DFT results

CsZnAlP2 in C2/m by DFT-r2SCAN => mean distance from the Zn site to its 8 nearest neighbours 2.696 Å
RuPd6Fe in P4/mmm by TM => density of states within about 0.2 eV of the Fermi level 1.386 states/eV per atom, spin polarisation near the Fermi level -23.07 %, largest spin moment on one atom 3.284 μB
Mn4YBaP4 in P4/mmm by DFT-HSE06 (remark: doubtful) => volume 20 Å³/atom
Cu6Ca2P5 in I4/mmm, (001) biaxial strain, ε∥ = -2.4%, ε⊥ = 0 by DFT (LDA) => density of states within about 0.4 eV of the Fermi level 0.202 states/eV per atom